First-principles data

DFT-r2SCAN gives ordered Ba0.5Ca0.5CuZn (P-3m1, No. 164) a width of the hyperbolic frequency range of 0.00 eV and an interband ε2 averaged over 800–2500 nm of 33.